Computed values

[HSE06 hybrid DFT] SnGeSeTe in P4mm (remark: doubtful: the step to a band edge, which was taken from another method's bands, may not hold here): calculated bandgap = 0.28 eV
[rSCAN] Cr₂ZrTiN₄ in Pmm2 (remark: doubtful): near-Fermi-level density of states (DOS, window half-width ≈ 0.2 eV) = 0.254 states/eV per atom, DOS spin polarization near E_F = -48.79 %, largest on-site spin moment = 2.574 Bohr magnetons
[PBE+D3(BJ)] AlB₃N₄ in Pmm2, at 0.5 GPa: cell volume per atom = 10.1 Å3/atom
[PBE+D3(BJ)] SnBi₂Sb₂Te₇ in P3̄m1: frequency of the lowest Γ-point optical mode (negative values denote imaginary frequencies) = 19.99 cm⁻¹
[HSE06 hybrid DFT] In₂Ga₂SSe₃ in P3m1, -3% uniaxial strain along [11-20] (remark: doubtful: it includes the strain energy of another functional's geometry): strain energy = 8.824 meV/atom
[HSE06 hybrid DFT] Pb₄SnSe₅ in I4/mmm, +2% biaxial strain in the (001) plane, other dimensions held: calculated lowest direct band-gap energy E_dir = 0.623 eV
[DFT (PBE)] Rb₂PbO₃ in Cmc2₁, -3% biaxial strain in the (001) plane, other dimensions held: mean nearest-neighbour distance = 2.332 Å, minimum distance from O to its nearest neighbors = 2.039 Å, longest center-to-vertex distance in the O coordination polyhedron = 2.219 Å
[DFT (PBE)] epsilon-CoSi, +2.4% biaxial strain in the (111) plane: cell volume per atom = 11.2 Å3/atom